DFT results

r2SCAN meta-GGA predicts that In2Bi(11-20) (P63/mmc) has a ΔE‡_diss from NH3(g) (r²SCAN) of 1.79 eV, a r2SCAN activation energy for dissociation of adsorbed NH3 of 2.05 eV, a DFT-r2SCAN transition-state energy for bond cleavage in NH3 of 1.79 eV, a r2SCAN molecular adsorption energy of NH3 of -0.26 eV and a r2SCAN dissociative adsorption energy of NH3 (adjacent fragments) of 1.26 eV. r2SCAN meta-GGA gives strontium monosilicide(101) (Pnma) a ΔE‡_diss from NH3(g) (r²SCAN) of 0.00 eV, a r2SCAN activation energy for dissociation of adsorbed NH3 of 0.48 eV, a DFT-r2SCAN transition-state energy for bond cleavage in NH3 of -0.36 eV, a r2SCAN molecular adsorption energy of NH3 of -0.84 eV and a r2SCAN dissociative adsorption energy of NH3 (adjacent fragments) of -1.74 eV. r2SCAN meta-GGA predicts that La2Ni2Zn(011) (Immm) has a ΔE‡_diss from NH3(g) (r²SCAN) of 0.00 eV, a r2SCAN activation energy for dissociation of adsorbed NH3 of 0.43 eV, a DFT-r2SCAN transition-state energy for bond cleavage in NH3 of -0.28 eV, a r2SCAN molecular adsorption energy of NH3 of -0.71 eV and a r2SCAN dissociative adsorption energy of NH3 (adjacent fragments) of -1.85 eV.